Calculated properties

The (010) surface of Sc2SiSe (Cmcm) (10.4 Å film) was studied in WC, where its density of states within about 0.2 eV of the Fermi level equals 0.480 states/eV per atom. The (101) surface plane of gold silver sulfide (AuAg2S2) (I4/mmm, #139) (7.2 Å slab) was studied in vdW-DF-C09, where its density of states within about 0.2 eV of the Fermi level equals 0.516 states/eV per atom. Within optB88-vdW, hafnium nitride (Hf2N) (Pnnm, #58) is found to have a density of states within about 0.2 eV of the Fermi level of 0.445 states/eV per atom. The (110) surface plane of intermetallic LaZn4 (Cmcm, #63) (5.3 Å slab) was studied in PBEsol (remark: doubtful), where its density of states within about 0.2 eV of the Fermi level equals 0.530 states/eV per atom. Sc2RuCo (P4/mmm) was studied in HSE06, where its density of states within about 0.2 eV of the Fermi level equals 0.317 states/eV per atom. The (11-20) surface plane of Ta4C2SbAs (P-6m2, #187) (8.3 Å slab) was studied in r²SCAN+SOC, where its density of states within about 0.2 eV of the Fermi level equals 0.508 states/eV per atom. Within HSE03, the (101) surface plane of intermetallic VCo3Ga2 (P4/mmm, #123) (10.4 Å slab) is found to have a density of states within about 0.2 eV of the Fermi level of 0.365 states/eV per atom. The (110) surface plane of yttrium antimonide (Y2Sb) (Pnma, #62) (7.6 Å slab) was studied in r2SCAN, where its density of states within about 0.2 eV of the Fermi level equals 1.120 states/eV per atom. Within HSEsol, Nb8Fe (Fmmm) is found to have a density of states within about 0.2 eV of the Fermi level of 0.818 states/eV per atom. The (110) surface plane of intermetallic Sc4RuAg3 (P4/mmm, #123) (6.9 Å slab) was studied in PBEsol, where its density of states within about 0.2 eV of the Fermi level equals 0.963 states/eV per atom. Within PBEsol+SOC, the (100) surface plane of manganese aluminum silicide (Mn2AlSi) (I4/mmm, #139) (3.7 Å slab) (remark: doubtful) is found to have a density of states within about 0.2 eV of the Fermi level of 1.011 states/eV per atom. Within PBEsol, the (001) surface of Ni4ZnO5 (Immm) (7.3 Å film) (remark: not the ground state) is found to have a density of states within about 0.2 eV of the Fermi level of 0.646 states/eV per atom, a spin polarisation near the Fermi level of -26.76 % and a largest spin moment on one atom of 1.278 μB. The (11-20) surface of ZrPdAg (P63/mmc) (9.4 Å film) was studied in r²SCAN+D3(BJ)+SOC, where its density of states within about 0.2 eV of the Fermi level equals 0.860 states/eV per atom. Within PBEsol, the (001) surface plane of lead ruthenium bismuth oxide (Pb2RuBiO6) (P2_1/c, #14) (16.6 Å slab) (remark: not the ground state) is found to have a density of states within about 0.2 eV of the Fermi level of 0.309 states/eV per atom, a spin polarisation near the Fermi level of 12.03 % and a largest spin moment on one atom of 1.397 μB. Within LDA, a 2D slab of α-Nb3Br8 (1-layer-thick film) is found to have a density of states within about 0.2 eV of the Fermi level of 0.506 states/eV per atom. Within HSEsol+SOC, intermetallic ScZrIn (P6_3/mmc, #194) (remark: doubtful: the cells may differ in a second way, such as a distortion that only some of them made, so their differences needn't come from the stated change) is found to have a density of states within about 0.2 eV of the Fermi level of 1.123 states/eV per atom. The (11-20) surface plane of intermetallic CoPtNiAl (R3m, #160) (4.0 Å slab) was studied in HSE06, where its density of states within about 0.2 eV of the Fermi level equals 0.238 states/eV per atom, its spin polarisation near the Fermi level equals 38.93 % and its largest spin moment on one atom equals 2.134 μB. thorium nickel silicide (ThNiSi) (I4_1md, #109) was studied in PBEsol, where its density of states within about 0.2 eV of the Fermi level equals 0.906 states/eV per atom. The (11-20) surface plane of intermetallic MgZr3 (R-3m, #166) (12.7 Å slab) was studied in optPBE-vdW, where its density of states within about 0.2 eV of the Fermi level equals 1.264 states/eV per atom. Within OFR2, intermetallic InSn (Pmmn, #59) is found to have a density of states within about 0.2 eV of the Fermi level of 0.475 states/eV per atom and a mean Fermi velocity of 10.57 10⁵ m/s. Within r²SCAN+rVV10, the (100) surface plane of titanium silicide (TiSi) (Cmmm, #65) (16.2 Å slab) (remark: doubtful) is found to have a density of states within about 0.2 eV of the Fermi level of 0.548 states/eV per atom. The (010) surface plane of strontium indium germanide (Sr3In4Ge2) (C2/m, #12) (9.2 Å slab) was studied in WC, where its density of states within about 0.2 eV of the Fermi level equals 0.493 states/eV per atom. The (100) surface of Pd2Au6Al (C2/m) (7.0 Å film) was studied in PBEsol, where its density of states within about 0.2 eV of the Fermi level equals 0.335 states/eV per atom. Within HSE06, the (11-20) surface plane of intermetallic AuAg2In (P-3m1, #164) (9.1 Å slab) is found to have a density of states within about 0.2 eV of the Fermi level of 0.287 states/eV per atom.